DFT results

With r²SCAN+SOC, we obtain for the (110) facet of Ti-Nb compound TiNb (No. 139) (11.4 Å film) a work function φ of 3.42 eV.
Calculations on the (10-10) surface of CaHgSn (P63mc) (16.6 Å film) with DFT (PBEsol) yield a work function φ of 4.22 eV.
Calculations on the (010) surface of CuClI (P-1) (11.7 Å film) with DFT (PBEsol) yield a work function φ of 6.26 eV.
With HSE06 hybrid DFT, we obtain for a (11-20) thin film of Nb-Ru-Co compound NbRuCo (about 8 Å thick) a work function φ of 4.66 eV.
With SCAN+rVV10, we obtain for the (101) facet of gold silver sulfide AuAg2S2 (No. 139) (10.8 Å film) a work function φ of 5.66 eV.
With DFT-LDA, we obtain for the (100) surface of Pd4Ge (Cmmm) (8.0 Å film) a work function φ of 5.01 eV.
With r2SCAN meta-GGA, we obtain for the (100) facet of Zr-Ag compound ZrAg2 (No. 139) (8.8 Å film) a work function φ of 3.93 eV.
With r2SCAN meta-GGA, we obtain for Sc substituting for Zr in a sheet of ZrSnSe4 (1 in 4) a work function φ of 6.45 eV.
Calculations on the (100) facet of calcium aluminum silicide CaAlSi (No. 109) (8.4 Å film) with DFT (PBEsol) yield a work function φ of 3.71 eV.
With DFT (PBEsol), we obtain for the (101) facet of Nb-Pd-Au compound Nb5Pd4Au (No. 123) (11.1 Å film) a work function φ of 4.34 eV.
Calculations on the (100) facet of Nb-Rh-Co compound Nb2RhCo2 (No. 127) (13.5 Å film) with rev-vdW-DF2 yield a work function φ of 4.33 eV.
Calculations on a (110) thin film of beryllium tin antimonide BeSnSb2 (about 11 Å thick (on the ordered crystal's own axes)) with v2-sregTM yield a work function φ of 4.66 eV.
With HISS+SOC, we obtain for the (100) facet of nickel tin antimonide Ni2SnSb (No. 59) (11.9 Å film) a work function φ of 4.82 eV.
With DFT (PBEsol), we obtain for the (110) facet of calcium gallium nitride Ca4Ga2N (No. 141) (8.4 Å film) a work function φ of 2.66 eV.
Calculations on the (100) facet of magnesium lanthanum indium silicide Mg2LaInSi (No. 107) (8.8 Å film) with AM05 yield a work function φ of 3.01 eV.
Calculations on the (110) facet of Y-Sc-Ag-Cu compound YScAgCu (No. 216) (7.2 Å film) with r2SCAN meta-GGA yield a work function φ of 3.35 eV.
Calculations on the (10-10) facet of Hf-Rh-Ni-Ga compound Hf3Rh2NiGa3 (No. 189) (12.3 Å film) with SOGGA yield a work function φ of 4.01 eV.
With r2SCAN meta-GGA, we obtain for the (11-20) surface of Ti2In2N (R-3m) (10.9 Å film) a work function φ of 3.76 eV.
Calculations on the (110) facet of V-Pt-Zn compound V2Pt3Zn (No. 123) (7.7 Å film) with r2SCAN meta-GGA yield a work function φ of 4.83 eV.
With DFT (PBEsol), we obtain for the (10-10) facet of Ba-Rh-In compound BaRh2In (No. 166) (8.0 Å film) a work function φ of 3.41 eV.
With r2SCAN meta-GGA, we obtain for the (100) surface of Nb8Co (I4/mmm) (9.6 Å film) (remark: doubtful) a work function φ of 3.73 eV.
With HSEsol, we obtain for the (001) facet of hafnium chromium nitride Hf2CrN3 (No. 71) (18.4 Å film) a work function φ of 3.84 eV.
With r2SCAN meta-GGA, we obtain for the La2Ta2O5Se2 (101) surface (No. 139) (4.0 Å film) a work function φ of 2.87 eV.
Calculations on the (010) surface of Hf4NbC2N3 (Cm) (6.8 Å film) with HSE12s yield a work function φ of 2.48 eV.
Calculations on the (010) facet of scandium sulfide Sc5S6 (No. 12) (5.4 Å film) with DFT (PBEsol) yield a work function φ of 3.56 eV.
Calculations on the rock salt ZrN (001) surface (15.9 Å film) with r2SCAN meta-GGA yield a work function φ of 2.12 eV. Measurements on ZrN (Fm-3m) find a work function of 3.9 eV.
With r2SCAN meta-GGA, we obtain for the (11-20) facet of Ir-Co compound IrCo2 (No. 187) (7.8 Å film) (remark: not the ground state) a work function φ of 4.60 eV.
Calculations on the (110) facet of lanthanum indium germanide La2InGe (No. 38) (9.4 Å film) with HISS yield a work function φ of 3.32 eV.
Calculations on a (100) thin film of Pd-Au-Ag compound PdAu4Ag3 (about 10 Å thick ({110} on the underlying tetragonal axes), with Cd for the outermost Ag) with HISS yield a work function φ of 4.50 eV.
With DFT-LDA, we obtain for the (11-20) facet of Nb-Au-Al compound NbAuAl (No. 187) (10.9 Å film) (remark: doubtful: the smearing may have much effect on the result) a work function φ of 4.53 eV.
With DFT (PBEsol), we obtain for the (001) facet of hafnium platinum germanide HfPtGe (No. 62) (19.1 Å film) a work function φ of 4.30 eV.
With DFT-LDA, we obtain for a (001) thin film of Au-Ag-In compound Au4Ag3In2 (about 8 Å thick (on the ordered crystal's own axes), with Ni for the outermost Ag) a work function φ of 4.59 eV.